compound, space group, case, theory, result
Cu2MgSiSe4(120) surface, Pmn2_1, "top layer CuSe, then MgSe and Se, from the bulk band edges", DFT (r2SCAN), conduction band minimum below the vacuum level 3.6 eV
Mg2Ga2Se3S2, P-3m1, -, r2SCAN+rVV10, energy per unit area required to peel a layer from the bulk 15.8 meV/Å²; E_exf 22 meV per atom; ionisation energy of the monolayer 5.14 eV; monolayer electron affinity 3.77 eV; monolayer thickness excluding van der Waals radii 12.37 Å
L-SbOF(102) surface, Pnma, "top layer half a layer of Sb, then F (out of OF), O and Sb and, on the other side, top layer Sb, then F, O (out of OF), half a layer of Sb and OF", r2SCAN+rVV10, average surface energy 0.24 J/m2; mean direction-averaged surface stress (tensile positive) 0.1 N/m
BaSr2SnO(001) surface, P4/mmm, "top layer BaSn, then Sr2O", r2SCAN+rVV10, work function 3.0 eV